Computed values

the reaction Al(CH3)3* → Al(CH3)2* + CH3* on Al-terminated Al3Ta(110) precovered with 5.7 I per nm², 1.4 nm² cell by RPBE//rev-vdW-DF2 (remark: an adsorbed state may be short-lived; the layer rearranges into a higher form than its reference, and a lower one may exist; only an estimate, as no saddle converged) → activation barrier for the back reaction starting from separately adsorbed products 0.57 eV
β-Si3N4(0001) terminated with 6.0 NH2/nm² and 6.0 NH/nm², etch step (*N)2(*NH)Si(NH2) + HCl(g) → (*N)2(*NH)SiCl + NH3(g) (HCl replacing NH2), surface area of 1.50 nm² per cell by rev-vdW-DF2//r²SCAN+rVV10 (remark: not checked against measurements; a proton is already shared or passed in the adsorbed state) → reactant adsorption energy before reaction (negative means binding) -0.95 eV
the aqueous cleavage of the In-O bond of In(OH)F(H2O)-OIn(OH)2(H2O) (a cluster model of In2O3) by F⁻, 3 further explicit waters, etchant at 1 mol/L, a path on which the metal first binds the new group by ωB97M-V/C-PCM//B3LYP-D4 (remark: this method missed its lab check; includes the metal's uptake of water; the metal may hold too few waters; forms with a further bridge, which can be much lower, were left out) → reactant-complex free energy at 25 °C, referenced to the free reactants -89.6 kJ mol⁻¹, ΔG of the product complex vs. separated reactants (25 °C) -68.4 kJ mol⁻¹
hydroxylated monoclinic HfO2(-111) surface (2.3 terminal OH/nm², 2.3 bridging OH/nm²), C atom (in C4H12N2Sb; bonded to 3 H and N; 1.1 Å above the adsorbate-free surface's top heavy atom; one of 3 alike) of the adsorbed product of the step O-H* + Sb(NMe2)3 → O-Sb(NMe2)2* + HNMe2, surface coverage 0.76 nm⁻² by r²SCAN ΔSCF on r²SCAN+rVV10 geometries (remark: not checked against measurements; the product may have lower forms) → initial-state part of the C 1s shift (relative to C bonded to 3 H and N in gaseous Sb(NMe2)3) 1.08 eV
α-cristobalite SiO2(101) surface with 2.4 trimethylsiloxy and 2.4 OH groups per nm², band of the rock of CH3 bonded to Si (mixed with the antisymmetric Si-C stretch of CH3 bonded to Si; motion of the slab's own bonds; the 3rd highest in wavenumber of 3 such; 9 modes per cell), in-plane cell area of 1.6 nm² by r²SCAN+rVV10 (remark: not checked against measurements; one of several forms of this termination; less sure, as it couples to atoms that were held) → absolute IR intensity A per cell (E-field perpendicular to the surface) 2.5 km/mol
the reaction Hf(NH2)CpCl3* → HfCp(NH)Cl3* + H* on Hf/N-terminated HfN(100) by rev-vdW-DF2 (remark: this method puts whole depositions too far uphill) → ΔE_rxn (species adsorbed separately) -0.67 eV
the aqueous oxidation of the Si-Ge bond of SiH(GeH3)(OH)-GeH3 (a cluster model of SiGe) by H2O2 with HF, 3 further explicit waters, etchant at 1 mol/L, its parts already together, multistep oxidation by B3LYP-D4/C-PCM (remark: this method missed its lab check; ωB97M-V's barriers for Ge and SiGe are far above those from measured etch rates) → ΔG at 25 °C from the lower to the upper of the two points defining the ωB97M-V barrier 73.8 kJ mol⁻¹
amorphous Al3O3N, reaction Al-N + NH3 → Al-NH2 + H-N of one molecule with one Al-N bond, at one 2.04 Å bond picked for a low transition state, with the attacked Al bonded to 1 O and 3 N, and the leaving N to 4 Al at angles of 107°, 110° and 112° to the bond, in the product by r²SCAN+rVV10 (remark: a learned potential made the glass; other bonds change too) → leaving-group distance d(Al–N_lg) at the attacked Al 3.51 angstrom, Al–N_mol distance at the attacked Al 1.89 angstrom, N(molecule)–H(transferred) distance 3.37 angstrom, separation between the departing nitrogen and the hydrogen being transferred 1.02 angstrom